Computed values

HSE06 run on HfZrO4 (space group Pc), interstitial N, an ordered alloy, in its lowest form at each charge (remark: the same atoms are lower as another defect; not checked against measurements) finished: formation energy change ΔE_form at the VBM for defect charge -3 and a -1.5% hydrostatic change in cell volume = 245 meV, formation energy change ΔE_form at the VBM for defect charge -3 and a +1.5% hydrostatic change in cell volume = -247 meV, formation enthalpy change of the defect in charge state -3 with +2% equibiaxial strain in the (001) plane, Fermi energy at the valence-band edge = -278 meV, ΔE_f (q = -3, E_F = E_VBM) at -1% strain under uniaxial stress along [100] = -31 meV, ΔE_f (q = -3, E_F = E_VBM) at +1% strain under uniaxial stress along [100] = -1 meV
r²SCAN on HSE06 geometries run on α-quartz GeO2 (space group P3_121, no. 152), N_{O} defect, charge 0, spin 1/2, about C1 symmetry, nucleus: O with 2 Ge at 1.74 Å, 2.85 Å from the atom with the most spin (remark: in a test radical the isotropic part was over 25% off the all-electron value) finished: isotropic ¹⁷O HFCC = -3.12 MHz, anisotropic part b of the ¹⁷O hyperfine interaction (A∥ = a_iso + 2b) = -1.11 MHz
HSE06 run on O-deficient site (V_O) with added H close to the a-Al2O3/a-InGaZn4O7 interface, 0.7 Å from interface 1 on the amorphous Al2O3 side (remark: one site in one model; shallow levels aren't counted; the passivant doesn't stay bonded at the defect; includes a wider rearrangement of the stack; its depth differs with its charge) finished: stable charge q between the valence and conduction band edges of a-InGaZn4O7 = 3 e
PBEsol run on SrNiSi3 (space group I4mm), r2SCAN structure finished: ballistic conductance per unit area across the (001) plane = 0.350 ×10¹⁵ S/m², ballistic conductance per unit area across the (100) plane = 0.545 ×10¹⁵ S/m², ballistic conductance per unit area across the (110) plane = 0.558 ×10¹⁵ S/m², ballistic conductance per unit area across the (101) plane = 0.531 ×10¹⁵ S/m², ballistic conductance per unit area across the (111) plane = 0.549 ×10¹⁵ S/m²